r2SCAN predicts that a Zn atom (bonded to 4 O; 2.40 Å from the defect) at interstitial H (charge +1; as a hydroxyl; nearest metals Zn at 2.4 Å, In at 2.6 Å, In at 2.7 Å, Ga at 2.9 Å and In at 3.4 Å) in low-density a-InGaZnO4 model with ρ = 5.53 g·cm⁻³ (remark: such values missed their lab check; a learned potential made the glass; includes a lasting rearrangement of the glass) has a quadrupole coupling C_Q of ⁶⁷Zn of 27.8 MHz and a field-gradient asymmetry η of 0.23. r2SCAN gives a Zn atom (bonded to 5 O; 2.48 Å from the defect) at interstitial H (charge +1; as a hydroxyl; nearest metals Zn at 2.5 Å, Zn at 2.5 Å, In at 2.6 Å, Zn at 2.7 Å and In at 2.7 Å) in amorphous In-Ga-Zn-O (In:Ga:Zn = 1:1:4) (remark: such values missed their lab check; a learned potential made the glass; includes a lasting rearrangement of the glass) a quadrupole coupling C_Q of ⁶⁷Zn of -6.9 MHz and a field-gradient asymmetry η of 0.62. r2SCAN gives a Zn atom (bonded to 4 O; 3.29 Å from the defect) at an O vacancy holding one H (charge +1; as H on metal; the missing O was bonded to 1 Ga and 3 Zn; nearest metals Ga at 1.7 Å, Zn at 2.1 Å, Zn at 2.4 Å, Zn at 2.8 Å and Zn at 3.3 Å) in amorphous In-Ga-Zn-O (In:Ga:Zn = 1:3:6) (remark: such values missed their lab check; a learned potential made the glass) a quadrupole coupling C_Q of ⁶⁷Zn of 34.3 MHz and a field-gradient asymmetry η of 0.72. HSE06 on r2SCAN geometries predicts that a Zn atom (bonded to 4 O at 1.95 to 2.08 Å) in amorphous In-Ga-Zn-O (In:Ga:Zn = 1:1:2) (defect-free, melt-quenched sample 6) (remark: such values missed their lab check; a learned potential made the glass) has a quadrupole coupling C_Q of ⁶⁷Zn of 17.9 MHz. HSE06 on r2SCAN geometries gives a Zn atom (bonded to 4 O; 3.74 Å from the defect) at an O vacancy (charge 0; the missing O was bonded to 2 In and 2 Zn; nearest metals Zn at 1.5 Å, In at 1.9 Å, In at 2.4 Å, Zn at 2.6 Å and Zn at 3.0 Å) in amorphous In-Zn oxide (In:Zn = 1:3) (remark: such values missed their lab check; a learned potential made the glass; it may ionize in a larger cell; includes a lasting rearrangement of the glass) a quadrupole coupling C_Q of ⁶⁷Zn of -26.5 MHz. r2SCAN gives a Zn atom (bonded to 4 O; 2.74 Å from the defect) at interstitial H (charge -1; as a hydroxyl; nearest metals In at 2.6 Å, In at 2.6 Å, Zn at 2.7 Å, In at 2.7 Å and Zn at 2.7 Å) in a-In-Zn-O (cation ratio In:Zn = 1:1) (remark: such values missed their lab check; a learned potential made the glass; the structure isn't a minimum in HSE06; it may ionize in a larger cell; metals trap two of the electrons, and in HSE06 such forms are almost never as stable as charge +1; includes a lasting rearrangement of the glass) a quadrupole coupling C_Q of ⁶⁷Zn of 18.9 MHz and a field-gradient asymmetry η of 0.54.